Relaxed structures from a DFT study of these cases:
- an O vacancy with added F near the interface of amorphous SiO2 on β-Ga2O3(-201)
- an O vacancy near the interface of amorphous SiO2 on β-Ga2O3(-201)

They can include metastable forms and reference structures, such as a clean host or a free molecule. Learned potentials proposed many of the starting structures, and made any amorphous part.

A periodic cell (FGa60O156Si33, charge -1), relaxed in r2SCAN:
250
Lattice="10.5862 0 0 0.3246 10.5813 0 0 0 27.0751" pbc="T T T"
Ga 4.104 6.785 0.328
Ga 7.996 0.568 0.359
Ga 10.27 2.87 0.638
Ga 1.776 4.729 0.688
O 9.786 1.086 0.803
O 8.054 9.358 0.845
O 3.526 5.116 0.865
O 5.833 7.128 0.889
O 1.436 2.998 1.111
O 8.991 6.539 1.052
O 2.061 0.319 1.177
O 10.78 8.879 1.211
O 3.018 7.971 1.339
Ga 6.383 8.8 1.281
O 6.947 1.621 1.385
O 4.141 2.344 1.46
O 9.07 3.852 1.544
O 6.308 4.443 1.454
O 5.132 10.07 1.453
O 0.824 5.968 1.628
Ga 0.162 0.04 2.248
Ga 4.585 4.04 2.237
Ga 9.056 8.404 2.2
Ga 5.329 1.164 2.318
Ga 7.457 3.207 2.311
Ga 6.599 6.064 2.336
Ga 2.491 2.049 2.377
Ga 1.476 7.51 2.423
Ga 3.531 9.565 2.374
Ga 9.701 5.428 2.55
O 7.232 7.931 2.929
O 9.533 10.001 3.209
O 0.81 1.471 3.288
O 1.714 9.278 3.288
O 3.482 0.681 3.4
O 3.011 3.61 3.399
O 5.091 5.639 3.386
O 10.078 7.268 3.371
O 6.391 0.013 3.548
O 5.817 2.835 3.459
O 7.967 5.249 3.458
O 8.56 2.219 3.616
O 4.555 8.475 3.607
O 0.184 4.312 3.661
O 2.344 6.472 3.736
Ga 8.047 0.545 4.135
Ga 10.252 2.627 4.181
Ga 1.878 4.76 4.218
Ga 6.218 8.963 4.192
Ga 4.053 6.832 4.262
Ga 3.369 0.892 5.247
Ga 9.944 7.337 5.244
Ga 1.53 9.408 5.194
Ga 5.632 2.993 5.29
Ga 7.825 5.161 5.33
O 5.084 1.281 5.698
O 9.543 5.638 5.755
O 1.051 7.747 5.798
O 3.22 9.779 5.784
O 7.33 3.47 5.902
O 0.051 0.02 5.979
O 7.837 0.597 5.979
O 10.168 2.795 6.021
O 6.602 6.333 6.029
O 8.715 8.454 6.005
O 6.006 9.014 6.006
O 2.3 2.112 6.093
O 4.482 4.184 6.092
O 1.752 4.899 6.067
O 3.861 6.983 6.096
Ga 6.05 0.125 6.867
Ga 10.644 4.59 6.991
Ga 9.359 10.052 7.022
Ga 0.695 1.556 7.078
Ga 5.091 5.717 7.137
Ga 2.11 6.664 7.058
Ga 7.218 7.813 7.146
Ga 4.198 8.74 7.103
Ga 8.397 2.573 7.198
Ga 2.972 3.604 7.177
F 6.407 1.728 7.758
O 9.138 4.161 7.946
O 9.455 1.216 8.024
O 4.835 10.302 8.023
O 1.171 3.305 8.134
O 3.294 5.393 8.105
O 0.584 6.119 8.09
O 5.423 7.51 8.088
O 2.651 8.197 8.097
O 7.56 9.643 8.05
O 10.363 8.944 8.222
O 1.716 0.487 8.294
O 4.047 2.595 8.449
O 6.11 4.692 8.369
O 8.21 6.714 8.352
Ga 9.9 7.247 8.776
Ga 1.46 9.411 8.809
Ga 3.419 0.923 8.938
Ga 7.846 4.927 9.018
Ga 5.746 3.041 9.149
O 7.686 2.828 9.278
Ga 9.008 1.601 9.939
Ga 3.081 5.525 9.945
Ga 7.341 9.854 9.924
Ga 0.863 3.438 10.007
Ga 5.207 7.671 9.951
O 6.914 8.133 10.408
O 9.031 10.398 10.37
O 0.199 1.828 10.533
O 4.749 5.987 10.522
O 2.54 3.908 10.608
O 9.755 7.365 10.642
O 4.113 8.96 10.622
O 1.222 9.472 10.643
O 3.087 1.172 10.744
O 5.911 0.451 10.795
O 1.975 6.766 10.762
O 10.212 4.589 10.874
O 7.586 5.216 10.882
O 5.436 3.262 11
Ga 10.107 9.288 11.532
O 8.203 2.29 11.646
Ga 0.36 6.216 11.611
Ga 7.905 7.064 11.6
Ga 2.586 8.446 11.672
Ga 1.385 0.761 11.819
Ga 5.681 4.963 11.898
Ga 4.586 10.476 11.942
Ga 3.539 2.819 11.952
Ga 6.369 1.831 12.119
Ga 8.695 4.15 12.121
O 8.584 8.692 12.419
O 2.846 10.061 12.632
O 10.323 0.192 12.657
O 6.304 6.542 12.665
O 4.68 1.571 12.842
O 1.887 2.332 12.847
O 0.69 7.894 12.795
O 4.073 4.479 12.906
O 1.238 5.17 12.922
O 3.575 7.399 12.939
O 8.932 6.002 12.968
Ga 9.082 1.415 13.119
O 5.653 9.394 13.159
O 6.885 3.819 13.312
Ga 2.894 5.802 13.282
O 9.673 3.139 13.503
O 7.425 0.721 13.554
Ga 7.435 9.5 13.577
Ga 0.854 3.538 13.735
Ga 5.28 7.68 13.701
Si 0.626 7.873 14.425
Si 8.445 6.635 14.46
O 7.413 7.894 14.576
O 1.741 6.769 14.948
Si 6.976 3.982 14.951
O 9.838 7.266 15.038
O 0.951 9.352 14.98
O 7.863 5.329 15.258
O 0.988 4.149 15.446
O 4.798 7.272 15.393
O 9.346 0.487 15.593
O 7.644 2.624 15.588
O 5.53 4.14 15.683
Si 1.588 5.512 16.022
Si 0.57 10.483 16.064
O 1.251 1.179 16.22
O 3.171 5.302 16.256
Si 8.143 1.31 16.377
O 3.386 2.796 16.493
Si 4.239 4.159 16.646
Si 4.861 8.017 16.778
O 6.928 0.344 16.868
O 3.904 9.353 16.873
O 6.391 8.482 17.142
Si 2.186 2.034 17.261
O 0.718 6.048 17.257
O 0.567 9.675 17.456
O 8.934 1.772 17.706
O 4.31 7.116 18.03
Si 6.786 9.8 17.975
O 3.002 1.053 18.233
O 8.112 4.217 18.23
O 4.661 4.497 18.194
O 1.332 2.987 18.272
Si 3.834 10.124 18.306
Si 10.745 6.333 18.736
O 9.134 6.501 18.837
O 5.403 10.17 18.803
Si 8.483 2.779 18.864
Si 4.921 5.934 18.931
Si 1.034 9.26 18.946
O 6.511 6.226 18.989
O 8.03 9.531 18.992
Si 7.918 5.507 19.2
O 2.626 9.451 19.186
O 0.786 7.704 19.262
O 7.121 2.232 19.562
Si 0.679 3.49 19.675
O 0.616 5.104 19.67
O 9.769 2.882 19.841
O 10.574 10.121 19.862
Si 9.019 9.796 20.255
O 4.289 5.987 20.421
O 7.941 4.946 20.718
Si 6.944 1.563 21.033
O 1.493 3.096 20.997
O 8.08 0.433 21.104
O 5.461 0.941 21.21
O 9.118 8.54 21.279
O 3.308 10.311 21.709
Si 4.397 5.61 22.001
O 7.313 2.708 22.11
Si 7.299 4.327 22.072
Si 4.152 0.817 22.153
O 5.737 4.724 22.196
O 3.536 2.286 22.29
Si 2.339 3.348 22.347
O 3.042 4.801 22.4
O 0.894 8.785 22.533
Si 9.829 8.634 22.741
Si 2.17 9.784 22.806
O 4.532 6.891 22.982
O 8.253 4.875 23.243
O 1.184 0.581 23.296
O 9.336 7.313 23.543
O 9.253 9.976 23.462
O 4.673 0.413 23.626
O 1.391 3.109 23.669
O 3.094 9.191 23.987
Si 8.286 6.212 24.155
O 6.758 6.667 24.273
Si 0.869 1.732 24.361
Si 5.232 7.156 24.45
Si 4.422 9.891 24.641
O 9.874 1.591 24.678
O 5.499 8.729 24.807
Si 8.975 0.215 24.856
O 7.659 0.675 25.637
O 8.742 5.811 25.629
O 4.288 6.573 25.603
O 1.597 1.459 25.797
O 9.945 9.675 25.853
O 3.731 0.002 26.055
O 0.27 7.211 26.274
O 1.821 9.384 26.267
Si 2.233 0.2 26.624
Si 0.399 8.767 26.645
O 0.147 4.602 26.683
Si 9.836 6.026 26.779

A periodic cell (FGa60O156Si33, charge +2, net moment 1 μB), relaxed in r2SCAN:
250
Lattice="10.5862 0 0 0.3246 10.5813 0 0 0 27.0751" pbc="T T T"
Ga 4.117 6.819 0.279
Ga 8.009 0.583 0.354
Ga 10.276 2.88 0.606
Ga 1.767 4.759 0.666
O 9.79 1.101 0.845
O 3.518 5.162 0.857
O 5.837 7.162 0.896
O 8.07 9.387 0.9
O 1.426 3.035 1.133
O 8.983 6.527 1.054
O 2.074 0.328 1.22
Ga 6.395 8.827 1.286
O 10.775 8.874 1.263
O 6.968 1.617 1.426
O 6.31 4.468 1.445
O 3.068 7.986 1.384
O 4.127 2.373 1.465
O 5.159 10.099 1.521
O 9.099 3.83 1.593
O 0.856 5.957 1.707
Ga 4.568 4.083 2.189
Ga 0.164 0.072 2.257
Ga 5.329 1.207 2.317
Ga 7.456 3.227 2.288
Ga 6.599 6.096 2.311
Ga 9.053 8.439 2.259
Ga 2.483 2.086 2.386
Ga 1.506 7.535 2.401
Ga 3.542 9.601 2.39
Ga 9.714 5.443 2.521
O 7.213 7.99 2.98
O 0.805 1.502 3.324
O 1.726 9.296 3.308
O 9.547 10.031 3.282
O 3.493 0.732 3.44
O 5.798 2.875 3.436
O 3.002 3.657 3.417
O 7.97 5.299 3.435
O 5.101 5.663 3.391
O 10.04 7.271 3.427
O 6.357 0.111 3.667
O 8.527 2.271 3.698
O 4.542 8.547 3.709
O 10.715 4.383 3.766
O 2.32 6.542 3.808
Ga 8.041 0.584 4.149
Ga 10.243 2.67 4.175
Ga 1.857 4.81 4.215
Ga 4.058 6.861 4.239
Ga 6.214 9.037 4.242
Ga 5.587 3.097 5.224
Ga 1.572 9.393 5.174
Ga 3.394 0.936 5.265
Ga 7.792 5.182 5.256
Ga 9.951 7.294 5.276
O 5.069 1.431 5.835
O 3.223 9.833 5.836
O 7.278 3.535 5.871
O 9.448 5.646 5.925
O 1.025 7.779 5.881
O 0.113 0.041 5.98
O 6.576 6.356 6.005
O 7.883 0.628 6.086
O 2.267 2.137 6.087
O 10.097 2.799 6.07
O 4.441 4.243 6.091
O 1.684 4.91 6.098
O 3.86 7.023 6.1
O 8.752 8.482 6.069
O 6.108 9.168 6.113
Ga 6.057 0.395 7.034
Ga 8.333 2.451 7.034
Ga 7.205 7.811 7.04
Ga 9.514 10.03 6.953
Ga 0.726 1.565 7.077
Ga 2.903 3.656 7.11
Ga 10.521 4.534 7.09
Ga 5.044 5.759 7.1
Ga 2.089 6.654 7.064
Ga 4.227 8.774 7.068
O 4.814 10.361 8.02
O 9.504 1.203 8.06
O 6.767 1.899 8.085
O 3.277 5.408 8.113
O 0.555 6.061 8.145
O 5.458 7.553 8.064
O 2.71 8.181 8.139
O 1.108 3.307 8.152
O 8.964 3.916 8.199
O 10.416 8.945 8.244
O 8.249 6.803 8.3
F 7.625 9.618 8.264
O 1.696 0.495 8.357
O 3.91 2.609 8.413
O 6.082 4.713 8.369
Ga 9.953 7.261 8.818
Ga 1.522 9.384 8.85
Ga 7.78 5.125 8.904
Ga 3.38 0.936 8.998
Ga 5.591 3.042 9.001
O 5.781 0.662 9.778
Ga 9.339 1.415 9.892
Ga 3.081 5.55 9.95
Ga 5.191 7.726 9.896
Ga 0.948 3.45 10.011
O 6.949 7.952 10.346
O 9.32 10.267 10.32
Ga 7.701 9.557 10.366
O 4.762 6.03 10.461
O 0.394 1.812 10.595
O 2.619 3.899 10.609
O 9.798 7.337 10.689
O 1.354 9.438 10.702
O 3.155 1.129 10.847
O 7.649 5.17 10.801
O 1.999 6.805 10.755
O 4.232 9.006 10.754
O 5.594 3.244 10.893
O 10.353 4.609 10.901
O 6.2 0.333 11.038
O 8.3 2.292 11.288
Ga 7.938 6.963 11.624
Ga 10.275 9.163 11.63
Ga 0.487 6.194 11.702
Ga 2.7 8.375 11.721
Ga 5.65 4.986 11.772
Ga 1.44 0.724 11.897
Ga 8.811 4.127 11.946
Ga 3.496 2.845 12.013
O 8.441 8.828 12.21
Ga 4.506 10.485 12.21
Ga 6.407 2.078 12.285
O 6.346 6.472 12.648
O 10.352 0.163 12.66
O 2.82 9.988 12.773
O 4.711 1.611 12.852
O 1.904 2.315 12.933
O 4.17 4.447 12.854
O 0.606 7.874 12.851
Ga 9.129 1.427 12.962
O 1.419 5.165 13
O 8.969 5.991 12.957
O 3.635 7.298 12.985
O 5.689 9.411 13.234
O 9.683 3.131 13.344
O 6.956 3.671 13.253
O 7.466 0.781 13.389
Ga 7.476 9.548 13.626
Ga 3.071 5.718 13.66
Ga 5.355 7.645 13.707
Ga 0.844 3.561 13.766
Si 8.444 6.573 14.461
Si 0.565 7.893 14.5
O 7.455 7.883 14.481
Si 6.982 3.877 14.921
O 1.687 6.853 15.032
O 0.867 9.391 14.953
O 9.8 7.212 15.095
O 7.791 5.274 15.188
O 4.846 7.229 15.382
O 5.488 3.981 15.548
O 0.72 4.223 15.458
O 9.245 0.393 15.598
O 7.666 2.556 15.56
O 3.138 5.16 15.668
Si 1.503 5.511 15.983
Si 0.475 10.448 16.115
O 1.127 1.154 16.292
Si 8.106 1.255 16.421
O 3.203 2.788 16.405
Si 4.155 4.083 16.446
Si 4.855 8.024 16.758
O 3.904 9.362 16.819
O 6.849 0.335 16.87
O 6.387 8.471 17.116
Si 2.103 2.003 17.307
O 0.946 5.989 17.383
O 0.492 9.547 17.439
O 8.919 1.693 17.729
O 4.436 4.553 17.966
O 4.238 7.12 17.965
Si 6.751 9.777 17.998
O 3.024 1.049 18.197
O 8.108 4.128 18.161
O 1.285 2.957 18.329
Si 3.804 10.101 18.281
O 9.123 6.426 18.688
Si 4.852 5.901 18.821
O 6.456 6.099 18.77
Si 10.742 6.287 18.779
O 5.359 10.107 18.811
Si 8.448 2.72 18.876
Si 0.983 9.216 18.955
O 8.002 9.523 18.997
Si 7.887 5.451 19.084
O 2.578 9.435 19.127
O 0.725 7.673 19.323
O 7.064 2.194 19.539
Si 0.615 3.448 19.741
O 0.529 5.061 19.739
O 10.545 10.123 19.837
O 9.71 2.829 19.871
O 4.29 5.92 20.33
Si 8.996 9.8 20.265
O 7.878 4.962 20.621
Si 6.918 1.557 21.038
O 8.075 0.447 21.102
O 1.419 3.054 21.058
O 5.457 0.9 21.239
O 9.101 8.552 21.293
O 3.294 10.305 21.719
Si 4.377 5.605 21.941
Si 7.282 4.351 22.009
O 7.304 2.733 22.069
Si 4.13 0.823 22.163
O 3.54 2.306 22.232
O 5.722 4.735 22.156
O 3.017 4.811 22.343
Si 2.333 3.348 22.357
O 0.882 8.797 22.529
Si 9.823 8.656 22.75
Si 2.156 9.789 22.819
O 4.506 6.896 22.916
O 8.261 4.922 23.151
O 1.174 0.589 23.316
O 9.273 10.007 23.482
O 9.32 7.348 23.566
O 4.597 0.475 23.671
O 1.443 3.113 23.721
O 3.063 9.2 24.018
Si 8.263 6.223 24.108
O 6.728 6.648 24.237
Si 0.899 1.737 24.391
Si 5.214 7.172 24.381
Si 4.406 9.893 24.645
O 9.905 1.613 24.746
O 5.506 8.742 24.724
Si 8.988 0.243 24.872
O 7.665 0.708 25.65
O 8.707 5.797 25.592
O 4.275 6.618 25.566
O 1.631 1.443 25.83
O 9.927 9.702 25.903
O 4.072 10.509 26.112
O 0.239 7.219 26.307
O 1.81 9.37 26.334
Si 2.248 0.179 26.652
O 10.709 4.626 26.705
Si 9.781 6.035 26.741
Si 0.373 8.775 26.675

A periodic cell (FGa60O156Si33, charge +3), relaxed in r2SCAN:
250
Lattice="10.5862 0 0 0.3246 10.5813 0 0 0 27.0751" pbc="T T T"
Ga 4.116 6.807 0.295
Ga 8.01 0.577 0.354
Ga 10.283 2.876 0.592
Ga 1.766 4.758 0.665
O 9.784 1.103 0.85
O 3.521 5.149 0.875
O 5.841 7.148 0.895
O 8.07 9.384 0.902
O 1.427 3.038 1.147
O 8.982 6.524 1.053
O 2.075 0.343 1.213
Ga 6.394 8.821 1.271
O 10.778 8.877 1.258
O 6.962 1.62 1.42
O 3.062 7.983 1.37
O 4.134 2.377 1.488
O 6.309 4.461 1.473
O 5.155 10.097 1.495
O 9.098 3.829 1.577
O 0.853 5.963 1.693
Ga 4.553 4.101 2.232
Ga 0.158 0.066 2.256
Ga 5.341 1.183 2.325
Ga 7.478 3.211 2.296
Ga 6.615 6.111 2.327
Ga 9.057 8.432 2.254
Ga 2.462 2.072 2.398
Ga 1.5 7.536 2.402
Ga 3.54 9.596 2.375
Ga 9.72 5.439 2.519
O 7.214 7.982 2.975
O 0.805 1.49 3.33
O 1.734 9.295 3.303
O 9.549 10.022 3.281
O 3.509 0.734 3.43
O 5.788 2.882 3.436
O 3.006 3.643 3.426
O 7.972 5.285 3.434
O 5.106 5.664 3.389
O 10.045 7.265 3.422
O 6.366 0.101 3.654
O 8.532 2.261 3.69
O 0.14 4.37 3.748
O 4.548 8.54 3.686
O 2.33 6.526 3.788
Ga 8.05 0.571 4.157
Ga 10.248 2.664 4.184
Ga 1.857 4.805 4.226
Ga 4.057 6.864 4.243
Ga 6.215 9.029 4.24
Ga 5.591 3.089 5.242
Ga 1.574 9.395 5.177
Ga 3.402 0.935 5.267
Ga 7.798 5.182 5.264
Ga 9.955 7.296 5.277
O 5.085 1.413 5.826
O 3.238 9.826 5.821
O 7.293 3.518 5.853
O 9.461 5.639 5.909
O 1.038 7.772 5.863
O 0.116 0.041 5.983
O 6.579 6.353 6.003
O 7.892 0.63 6.08
O 2.272 2.137 6.079
O 10.105 2.795 6.068
O 4.443 4.242 6.085
O 1.688 4.907 6.098
O 3.865 7.018 6.096
O 8.754 8.484 6.06
O 6.106 9.16 6.101
Ga 6.078 0.378 7.033
Ga 8.355 2.451 7.034
Ga 7.211 7.812 7.045
Ga 9.516 10.026 6.966
Ga 0.736 1.561 7.086
Ga 2.905 3.655 7.119
Ga 10.524 4.538 7.099
Ga 5.048 5.754 7.109
Ga 2.089 6.654 7.072
Ga 4.231 8.76 7.064
O 4.814 10.365 8.004
O 9.508 1.202 8.065
O 6.766 1.915 8.062
O 3.279 5.407 8.113
O 0.554 6.066 8.142
O 5.461 7.551 8.062
O 2.713 8.182 8.129
O 1.112 3.306 8.152
O 8.966 3.921 8.187
O 10.429 8.938 8.237
F 7.618 9.634 8.225
O 8.257 6.797 8.292
O 1.715 0.489 8.351
O 3.916 2.605 8.406
O 6.088 4.7 8.364
Ga 9.953 7.263 8.829
Ga 7.781 5.124 8.909
Ga 1.529 9.384 8.854
Ga 3.391 0.938 9.015
Ga 5.587 3.037 9.024
O 5.769 0.718 9.727
Ga 9.343 1.405 9.907
Ga 5.199 7.725 9.901
Ga 0.953 3.448 10.018
Ga 3.084 5.55 9.956
O 6.96 7.956 10.332
O 9.315 10.251 10.303
Ga 7.688 9.57 10.442
O 4.769 6.027 10.455
O 0.405 1.804 10.588
O 2.628 3.895 10.607
O 1.995 6.806 10.748
O 9.797 7.339 10.696
O 4.229 9.01 10.739
O 1.355 9.438 10.701
O 7.656 5.17 10.798
O 3.159 1.129 10.855
O 5.596 3.257 10.904
O 10.356 4.608 10.901
O 6.166 0.369 10.991
O 8.303 2.287 11.291
Ga 7.939 6.958 11.621
Ga 10.278 9.16 11.63
Ga 0.49 6.192 11.71
Ga 2.701 8.374 11.718
Ga 5.644 4.992 11.786
Ga 1.438 0.729 11.908
Ga 8.813 4.125 11.949
Ga 3.492 2.856 12.034
O 8.431 8.841 12.214
Ga 4.508 10.492 12.2
Ga 6.409 2.087 12.288
O 6.347 6.482 12.64
O 10.346 0.164 12.654
O 2.824 9.99 12.77
O 4.712 1.615 12.854
O 1.9 2.318 12.939
O 4.166 4.457 12.865
O 0.609 7.877 12.851
Ga 9.13 1.427 12.993
O 1.424 5.164 13.001
O 8.97 5.996 12.957
O 3.636 7.298 12.974
O 5.696 9.413 13.211
O 9.685 3.133 13.348
O 6.959 3.679 13.254
O 7.458 0.78 13.381
Ga 7.474 9.551 13.65
Ga 3.068 5.731 13.683
Ga 5.353 7.65 13.703
Ga 0.845 3.567 13.778
Si 8.448 6.577 14.465
Si 0.569 7.897 14.503
O 7.453 7.884 14.483
Si 6.985 3.882 14.925
O 1.689 6.852 15.032
O 0.873 9.394 14.955
O 9.801 7.22 15.095
O 7.797 5.278 15.189
O 4.832 7.234 15.372
O 5.493 3.991 15.549
O 0.72 4.229 15.467
O 9.25 0.403 15.583
O 7.669 2.558 15.557
O 3.139 5.165 15.681
Si 1.504 5.514 15.997
Si 0.478 10.454 16.115
O 1.131 1.159 16.287
Si 8.112 1.259 16.421
O 3.212 2.787 16.393
Si 4.16 4.083 16.45
Si 4.846 8.023 16.754
O 3.89 9.357 16.821
O 6.857 0.334 16.864
O 6.38 8.473 17.099
Si 2.112 2.006 17.298
O 0.947 5.998 17.392
O 0.484 9.559 17.443
O 8.935 1.695 17.723
O 4.44 4.547 17.973
O 4.242 7.113 17.964
Si 6.748 9.773 17.987
O 3.032 1.054 18.191
O 8.138 4.135 18.166
O 1.299 2.968 18.317
Si 3.8 10.103 18.279
O 9.132 6.432 18.712
Si 4.859 5.897 18.821
O 6.463 6.093 18.772
Si 10.751 6.291 18.796
O 5.358 10.103 18.804
Si 8.476 2.722 18.873
Si 0.975 9.225 18.959
O 7.997 9.511 18.985
Si 7.897 5.452 19.09
O 2.57 9.451 19.132
O 0.732 7.681 19.334
O 7.087 2.2 19.529
Si 0.641 3.448 19.737
O 0.548 5.061 19.752
O 10.528 10.124 19.843
O 9.736 2.824 19.874
O 4.298 5.92 20.336
Si 8.978 9.791 20.259
O 7.877 4.959 20.629
Si 6.904 1.563 21.02
O 1.472 3.036 21.038
O 8.027 0.42 21.105
O 5.413 0.963 21.195
O 9.088 8.541 21.288
O 3.267 10.334 21.718
Si 4.376 5.598 21.941
Si 7.279 4.344 22.009
O 7.299 2.727 22.066
Si 4.127 0.823 22.162
O 5.72 4.733 22.172
O 3.524 2.289 22.374
Si 2.322 3.349 22.376
O 3.018 4.808 22.353
O 0.869 8.808 22.527
Si 9.812 8.651 22.74
Si 2.137 9.803 22.815
O 4.51 6.887 22.934
O 8.248 4.916 23.161
O 1.159 0.59 23.35
O 9.249 9.994 23.481
O 4.679 0.377 23.62
O 9.324 7.341 23.566
O 1.379 3.136 23.711
O 3.057 9.198 24.003
Si 8.269 6.22 24.108
O 6.737 6.672 24.254
Si 0.851 1.76 24.389
Si 5.207 7.141 24.4
Si 4.39 9.887 24.641
O 9.854 1.621 24.733
O 5.444 8.701 24.841
Si 8.962 0.237 24.861
O 8.708 5.792 25.595
O 4.273 6.553 25.58
O 7.637 0.684 25.653
O 1.562 1.484 25.85
O 9.922 9.714 25.904
O 3.713 0.009 26.066
O 0.239 7.226 26.303
O 1.806 9.39 26.326
Si 2.217 0.217 26.638
O 10.716 4.624 26.7
Si 9.787 6.036 26.739
Si 0.372 8.783 26.667
